{"formula": "N13 Ti10", "sg": "C2/m", "xc": "DFT-r2SCAN", "mass density [g/cm3]": 4.54, "decomposition energy (negative if stable) [meV/atom]": 72, "cohesive energy [eV atom⁻¹]": 6.40, "density of states at the Fermi level [per eV per atom]": 0.16}
{"formula": "TaOsIrZn", "sg": "P42/mmc", "xc": "DFT-r2SCAN", "computed energy gap [eV]": 0.00}
{"formula": "Al4 Ba6 Mg19", "sg": "I4/mmm", "xc": "DFT-r2SCAN", "remark": "the magnetic order is undecided", "largest local moment [μ_B]": 0.04, "spontaneous magnetization [T]": 0.01, "abs(P(E_F)) [%]": 1}
{"formula": "Fe1 Ir1 Ta6", "sg": "Pm-3", "xc": "DFT-r2SCAN", "E_f [eV atom⁻¹]": -0.27}
{"formula": "Rh (metallic rhodium)", "sg": "Cmcm", "xc": "DFT-r2SCAN", "Wulff-averaged surface energy [J m⁻²]": 2.39, "Wulff area ratio A_{hkl}/A_total for the dominant form [%]": 16, "flatness of the minimum-surface-energy crystal shape": 1.03, "elongation of the Wulff shape": 1.01, "sphericity Ψ of the equilibrium particle shape": 0.96, "energy of formation for a particle 5 nanometres in size [eV atom⁻¹]": 0.336}
{"formula": "Y20Hf9N32", "sg": "R32", "xc": "DFT-HSE06", "E_f [eV atom⁻¹]": -1.77}
{"formula": "InSbO4 (indium antimonate)", "sg": "P2/c", "case": "(10-1) slab", "xc": "DFT-r2SCAN", "surface energy σ [J m⁻²]": 1.37}
{"formula": "Al1 N12 Sc4 Y7", "sg": "Pm", "xc": "r2SCANh", "V/N [A^3/atom]": 13.2}
{"formula": "Al1 In1 O3", "sg": "R3c", "case": "interstitial H", "xc": "derived from HSE06, and from a hydrogen-like model (on r2SCAN's band mass), and from the study of a defect (r2SCAN, against HSE06's band edges)", "formation energy of H⁺ with the Fermi level at the H donor level [eV]": 2.72}
{"formula": "Bi1 Cl1 F7 Sb1", "sg": "P-1", "xc": "DFT-HSE06", "E_f [eV atom⁻¹]": -2.22}
{"formula": "B1 rubidium fluoride", "xc": "r2SCAN+rVV10", "shear modulus [GPa]": 15, "modulus of elasticity [GPa]": 38, "experiment": "shear modulus 12.74 GPa (rock salt, single crystal, 300 K, Hill average from single-crystal constants, ultrasonic pulse), Young's modulus 33.35 GPa (NaCl structure, polycrystal, 298 K, Voigt-Reuss-Hill average of single-crystal constants, from single-crystal elastic constants)"}
{"formula": "Ag1 Pd11 Sc1 Sm12 Sn11", "sg": "Amm2", "xc": "DFT-r2SCAN", "bulk modulus B_0 [GPa]": 94}